Computed values

- bare Co(0001), reaction Ru(EtCp)2 → Ru(EtCp)* + EtCp* (Ru(EtCp)2 = bis(ethylcyclopentadienyl)ruthenium) at a full inhibitor layer of acetylacetone (enol) (bound by Hacac → C5H7O2* + ½ H2; 2.7 per nm²), 1.47 nm² cell, gas at 10 Pa: transition-state theory on r2SCAN+rVV10 (remark: not checked against measurements; from a constrained structure, not a true saddle; the final products' energy is unknown; with estimated vibrations) log10 of the net rate per site in s⁻¹ at 150 °C, ignoring competing reactions -56.2, log10 of the net rate per site in s⁻¹ at 250 °C, ignoring competing reactions -45.7, log10 of the net rate per site in s⁻¹ at 350 °C, ignoring competing reactions -38.5